Q: What does DFT (LDA) give for magnesium oxide (MgO) (+1.5% equibiaxial strain in (111))?
A: The calculated electronic band gap is 4.67 eV.
Measurements on unstrained MgO (Fm-3m) find a band gap of 7.8 eV (direct).